Calculated properties

r2SCAN meta-GGA gives cleavage on the (01-12) plane of IrAl3 (P63/mmc) (Na3As-type structure) (remark: this method missed its lab check; leaves out plastic flow and lattice trapping) a Griffith K_Ic for the least tough crack-front direction of 0.67 MPa m^0.5 and a Griffith K_Ic for the toughest crack-front direction of 0.82 MPa m^0.5.